formula & space group & system & functional & remark & result \\
\hline
clean Cu(111) surface & - & one impact of a neutral 50 eV Ar atom, at normal incidence, aiming point 0.1 Å from the highest Cu atom, line of incidence 0.10 Å from surface Cu and 1.36 Å from Cu at a depth of 2.1 Å, substrate at 0 K, when the force on the projectile peaks & r2SCAN molecular dynamics & one trajectory, not a mean & force on the projectile 134.2 eV/Å; distance from the projectile to the nearest Cu atom 1.23 Å; depth of the projectile (below the host's highest atom, negative above it) -1.09 Å; kinetic energy of the projectile 4.74 eV \\
O vacancy in the vicinity of the a-InGaZn4O7/a-HfO2 interface & - & 6.7 Å into the amorphous InGaZn4O7 from interface 1, total charge +1, reaction: H in the O vacancy → the vacancy + H on a nearby anion & HISS + transition-state theory with a kT/h prefactor & one path at one site in one model; not checked against measurements & log10 of the zero-point-corrected forward rate per second (at 125 °C) -2.0; log10 of the zero-point-corrected forward rate per second (at 400 °C) 4.3 \\
gaseous PdH & - & name: palladium monohydride & binary-encounter-Bethe (BEB) theory on Hartree-Fock orbitals with an ωB97M-V threshold & not checked against measurements; Hartree-Fock's electronic state may differ from DFT's & peak total electron-impact ionization cross section 6.24 Å²; electron energy at the peak of the ionization cross section 76 eV \\
amorphous indium gallium zinc oxide with an atomic ratio of In:Ga:Zn = 2:1:1 & - & O atom (bonded to 2 In, 1 Ga and 1 Zn; to 1 In, 1 Ga and 1 Zn without the defect; 3.11 Å from the defect) at interstitial H (charge -1; as a hydroxyl; nearest metals In at 2.7 Å, In at 2.8 Å, In at 2.9 Å, Ga at 2.9 Å and Ga at 2.9 Å) & HSE06 on r2SCAN geometries & such values missed their lab check; a learned potential made the glass; metals trap two of the electrons, and in HSE06 such forms are almost never as stable as charge +1; includes a lasting rearrangement of the glass & quadrupole coupling C_Q of ¹⁷O -2.51 MHz \\
third transition state in the aqueous cleavage of the Si-O bond of SiH(OSiH3)2-OSiH3 (a cluster model of hydrogen silsesquioxane) by water & - & 3 further explicit waters, in pure water, associative path; at this point: Si-O breaks and H transfer & B3LYP-D4/C-PCM & - & Si-O distance (bond to the leaving group) 1.899 Å; magnitude of the imaginary frequency 539 cm-1 \\
gas-phase dissociation SiMe2(OEt) → SiMe(OEt) + CH3 & - & - & CCSD(T)//ωB97X-D3(BJ) & not checked against measurements & bond dissociation energy at 0 K 2.15 eV \\
the reaction Mo((CH3)3CN)(N(CH3)2)2* → Mo(N(CH3)2)2* + (CH3)3CN* on Mo(110) & - & - & r2SCAN+rVV10//rev-vdW-DF2 & the same calculation in rev-vdW-DF2 missed its lab check; the saddle has no imaginary mode on a rigid slab & activation barrier from the adsorbed reactant 0.69 eV \\
wurtzite Ga0.75Sc0.25N with 12.5% Lu on the cation sublattice & - & zero stress, single Ga30Sc12Lu6N48 SQS, lowest-energy unconstrained switching path found, 48 f.u. reversed & HSE06 on r2SCAN+rVV10 geometries & not checked against measurements & switching barrier 69.0 meV per formula unit \\
decomposition of surface-bound COOH to surface-bound CO2 and hydrogen adatom on W(110) & - & - & r2SCAN+rVV10//rev-vdW-DF2 & not checked against measurements & reaction energy (each species adsorbed separately) -0.95 eV \\
indium phosphide (InP) & - & phosphorus-site vacancy, spin magnetic moments of 1 and 0 μB in charge states 0 and -1, respectively & r2SCAN & one charge is never the lowest (negative U); such energies were too low in their lab check & vertical photoionization energy (electron release from charge -1) 0.64 eV; vertical emission energy if radiative (hole capture at charge -1) 0.39 eV \\
amorphous indium gallium zinc oxide with an atomic ratio of In:Ga:Zn = 5:1:3 & - & O atom (neighbours Ga at 1.90 Å (which has 5 O), Zn at 2.16 Å (4 O), In at 2.16 Å (5 O), Zn at 2.17 Å (5 O); 2.49 Å from the defect) at an O vacancy (charge +2; the missing O was bonded to 3 In and 1 Ga; nearest metals In at 2.3 Å, In at 2.3 Å, Ga at 2.5 Å, In at 2.6 Å and In at 3.4 Å) & r2SCAN & such values missed their lab check; a learned potential made the glass & quadrupole coupling C_Q of ¹⁷O 3.78 MHz; field-gradient asymmetry η 0.73 \\
tetragonal (P42/nmc) phase of HfO2 doped with Fe on 18.8% of cation sites, with 4.69% of the O sites vacant for charge compensation & - & zero stress, one Hf26Fe6O61 special quasirandom structure (SQS) & PBEsol & the same calculation in r2SCAN+rVV10 missed its lab check; the tetragonal cell is distorted, and is tetragonal only on average & energy relative to the polar Pca21 phase -20.1 meV per formula unit \\
tantalum nitride (TaN) & P-62m, No. 189 & - & optB88-vdW//rev-vdW-DF2 & not checked against measurements & harmonic enthalpy of formation at 298 K (from solid Ta and N2 gas at 1 bar) -1.328 eV/atom \\
third transition state in the aqueous cleavage of the Si-O bond of Si(OPO(OH)2)(OSiH3)2-OSiH3 (a cluster model of SiO2) by HF & - & 3 further explicit waters, etchant at 1 mol/L, associative path; at this point: Si-O breaks & ωB97M-V/SMD//B3LYP-D4 & - & Si-O Wiberg bond order (bond to the leaving group) 0.24; intrinsic atomic orbital charge on the central Si 1.95 e; intrinsic atomic orbital charge on the leaving O -0.85 e \\
the aqueous conversion of [Cd(C2H8N2)(H2O)4]²⁺ (octahedral, singlet, ligand bound by 2 amine N) to [Cd(C2H8N2)(H2O)3]²⁺ (trigonal bipyramidal, singlet, ligand bound by 2 amine N) & - & balanced by liquid water; ligand, in any protonation state: ethylenediamine & r2SCAN-D4/SMD//B3LYP-D4 with no outer waters & not checked against measurements & standard Gibbs energy change at 25 °C 9.5 kJ/mol \\
a free-standing (111) film of 5 cation layers cut from polar orthorhombic (Pca21) ZrO2 & - & polar axis c, with 2 × (OH⁻ added on the positive face and H⁺ added on the negative face) per 46 Å² cell & r2SCAN+rVV10 & not checked against measurements & spacing between cation layers 1 and 2 (counted from the polarization's positive face) 2.943 Å; spacing between cation layers 2 and 3 (counted from the polarization's positive face) 2.893 Å; spacing between cation layers 3 and 4 (counted from the polarization's positive face) 2.893 Å; spacing between cation layers 4 and 5 (counted from the polarization's positive face) 2.944 Å \\